DFT results

At the PET-OMat-S (machine-learned potential) level, Au substituting for Ag in Ti2AgAl3 (C2/m) (1 in 6) shows an energy of substitution of -0.87 eV. At the PET-OMat-S (machine-learned potential) level, a Co_Cu center in CuRh5Ti4 (No. 123) (site fraction 1/4) shows an energy of substitution of 0.75 eV. At the DFT (LDA) level, a Na_Ru center in ruthenium dioxide (No. 136) (site fraction 1/8) (remark: doubtful: it includes the strain energy of another functional's geometry) shows an energy of substitution of -0.01 eV. At the hybrid DFT (HSE06) level, an As_Te center (site 1 of 3) in AlBa2Te4 (No. 11) (site fraction 1/16) (remark: doubtful) shows an energy of substitution of 1.94 eV. According to PET-OMat-S+D3(BJ) (machine-learned potential), an Al_Zn center in SnZn4GeO8 (No. 119) (site fraction 1/8) has an energy of substitution of -3.25 eV. According to DFT (LDA), an Au_Ti center in titanium disulfide (No. 141) (site fraction 1/8) (remark: doubtful: it includes the strain energy of another functional's geometry) has an energy of substitution of 5.37 eV. At the PET-OMat-S (machine-learned potential) level, an Al_In center in Ga2InSb3 (No. 5) (site fraction 1/6) (remark: doubtful) shows an energy of substitution of 0.18 eV. According to DFT (r2SCAN), an Al_Zn center in Zn2AgMg (No. 139) (site fraction 1/16) has an energy of substitution of 0.20 eV. At the hybrid DFT (HSE06) level, a Lu_Y center in Zn3Ni2Y (No. 191) (site fraction 1/6) shows an energy of substitution of 0.13 eV. At the DFT (r2SCAN) level, a Ge_Al center (13-fold site) in Al5Fe2Ti (No. 139) (site fraction 1/20) (remark: doubtful: the cells may differ in a second way, such as a distortion that only some of them made, so their differences needn't come from the stated change) shows an energy of substitution of 0.65 eV. At the r2SCAN+rVV10 level, Au substituting for Cu in LaCu2Sb2Se2O4 (I4/mmm) (1 in 8) shows an energy of substitution of 0.93 eV. According to WC, a Sb_Se center in Fe3Sr2O3Se2 (No. 55) (site fraction 1/8) (remark: doubtful: it includes the strain energy of another functional's geometry) has an energy of substitution of 2.14 eV. According to DFT-PBEsol, a Ti_Ir center (site 1 of 2) in IrNb (No. 51) (site fraction 1/12) has an energy of substitution of 1.24 eV. At the PET-OMat-S (machine-learned potential) level, a Zn_Na center (site 2 of 2) in BiNa2KBr6 (No. 146) (site fraction 1/6) shows an energy of substitution of 2.84 eV. At the DFT-PBEsol level, a Cu_Pd center in PdSrGe3 (No. 107) (site fraction 1/5) shows an energy of substitution of 1.10 eV. According to r2SCAN+rVV10, a Cl_Se center (next to 6 Pb) in SnPbSe2 (No. 166) (site fraction 1/16) has an energy of substitution of -0.24 eV. At the DFT-PBEsol level, a Cd_Au center (11-fold site) in Sn2Zn3Au2 (No. 194) (site fraction 1/12) (remark: doubtful) shows an energy of substitution of 1.12 eV. According to DFT-PBEsol, an As_Ge center (4-fold site) in CuZrGe2 (No. 129) (site fraction 1/16) has an energy of substitution of -0.54 eV. At the TM level, a Mn_Ni center in GaNi2Sc3 (No. 123) (site fraction 1/8) (remark: doubtful: it includes the strain energy of another functional's geometry) shows an energy of substitution of 1.06 eV. At the LAK level, a Li_Mg center (8-fold site) in Au3Mg5 (No. 193) (site fraction 1/20) (remark: doubtful: it includes the strain energy of another functional's geometry) shows an energy of substitution of -0.11 eV. According to MACE-MPA-0 (machine-learned potential), a Si_Ga center (site 2 of 2) in SnGa3Ag12 (No. 123) (site fraction 1/6) has an energy of substitution of 0.82 eV. According to DFT (LDA), a B_Si center in chromium silicon telluride (No. 148) (site fraction 1/6) (remark: doubtful: it includes the strain energy of another functional's geometry) has an energy of substitution of 0.53 eV. According to PET-OMAD-S (machine-learned potential), an Y_Hf center (4-fold site) in PdHf6As2 (No. 157) (site fraction 1/18) has an energy of substitution of 0.46 eV. According to DFT-PBEsol, an As_Bi center in Bi2Pb2KCs (No. 8) (site fraction 1/12) (remark: doubtful: this method may have relaxed the cell to another structure than the given one) has an energy of substitution of 0.26 eV. At the DFT-PBEsol level, Zn substituting for V in A15 V3Pd (Pm-3n) (1 in 24) shows an energy of substitution of 0.03 eV. At the hybrid DFT (HSE06) level, Ru substituting for Rh in Hf2Ti3Rh (R-3m) (1 in 4) shows an energy of substitution of 0.52 eV. According to rVV10, S substituting for Se in La3BiSe2 (P-3m1) (1 in 8) (remark: doubtful: it includes the strain energy of another functional's geometry) has an energy of substitution of -0.52 eV. According to BEEF-vdW, a Hf_La center in ZnPdLa (No. 157) (site fraction 1/9) (remark: doubtful: it includes the strain energy of another functional's geometry) has an energy of substitution of 1.19 eV. According to DFT (LDA), a Bi_Pb center (site 7 of 9) in lead germanate (No. 143) (site fraction 1/15) (remark: doubtful) has an energy of substitution of 1.35 eV. According to r2SCAN+D3(BJ), Sb substituting for Se (site 2 of 4) in TiHf2TaSe8 (P2/m) (1 in 16) has an energy of substitution of 1.75 eV. According to rev-vdW-DF2, a Zr_Sr center in perovskite strontium germanate (site fraction 1/8) (remark: doubtful: it includes the strain energy of another functional's geometry) has an energy of substitution of -0.08 eV. According to SevenNet-l3i5 (machine-learned potential), a Cu_Nb center in AlB2-type niobium diboride (No. 191) (site fraction 1/8) (remark: doubtful) has an energy of substitution of 3.69 eV.